First-principles data

CrSnO4F2 (space group C2/m), (001) surface | r2SCAN+rVV10 | ionization potential (semilocal DFT): 9.89 eV | electron affinity at the semilocal level: 7.34 eV
Mg2GeS4 (space group Pnma), (100) surface, against: water | DFT (r2SCAN) | ionization potential (semilocal DFT): 7.20 eV | electron affinity at the semilocal level: 4.42 eV
CaCdP₂S₆ (space group #5), (001) face | r2SCAN+rVV10 | ionization potential (semilocal DFT): 6.80 eV | electron affinity at the semilocal level: 3.83 eV
Na₃TeF (space group #221), (110) face | DFT (r2SCAN) | ionization potential (semilocal DFT): 3.19 eV | electron affinity at the semilocal level: 0.17 eV
Ba6Al2TeO12 (space group Fmmm), (001) surface | r2SCAN+rVV10 | ionization potential (semilocal DFT): 2.96 eV | electron affinity at the semilocal level: -0.04 eV
alpha-NiMoO₄, (110) face | r2SCAN+U+rVV10 (remark: about 1.2 eV less on a face of like energy) | ionization potential (semilocal DFT): 7.97 eV | electron affinity at the semilocal level: 4.86 eV
Nb3V5O20 (space group P4), (100) surface | r2SCAN+rVV10 (remark: from the mean of two faces 0.4 eV apart; a learned potential puts a cut that couldn't be used 0.43 J/m² lower) | ionization potential (semilocal DFT): 8.34 eV | electron affinity at the semilocal level: 6.52 eV
Sr₄Hf₃Si(BO₃)₈ (space group #148), (011̄2) face | r2SCAN+rVV10 | ionization potential (semilocal DFT): 7.08 eV | electron affinity at the semilocal level: 1.46 eV